First-principles data

Formula	Space group	Theory	Remark	Result
LiCuSi	Pnma	DFT (PBEsol)	-	formation energy -0.19 eV per atom
Cu₂MgO₄	P2/m	r²SCAN+U	-	mean atomic volume 12.4 Å3/atom
Na2Al4O7	P-1	r2SCAN meta-GGA	without LO-TO splitting	highest-frequency Γ mode without LO–TO splitting 992 cm-1
KW₂N₄	Pmm2	r2SCAN meta-GGA	-	net magnetic moment μ 0.00 μB/atom